Calculated properties

vdW-DF-C09 predicts that GeS₂SnTe₂ (space group P3̄m1) has a calculated band gap of 0.00 eV.
LDA gives NbFeIrNi (space group Pmmm) (spins up-up-down) a net magnetic moment of 0.16 μB/atom.
LDA predicts that argon (space group Fm3̄m) (at a pressure of 4.5 GPa) has a calculated smallest direct gap of 8.607 eV. In experiments on Ar (fcc, Fm-3m) at ambient pressure, the band gap is 14.15 eV.
PET-OMat-S (machine-learned potential) gives the Co-Pd-Ni-Cu compound CoPd₄Ni₂Cu (space group P4mm) a shear modulus (Hill average) of 64.12 GPa, a Young's modulus (Hill average) of 170.2 GPa, an elastic constant C11 of 256.9 GPa, an elastic constant C12 of 93.23 GPa, an elastic constant C13 of 144.0 GPa and an elastic constant C33 of 201.6 GPa.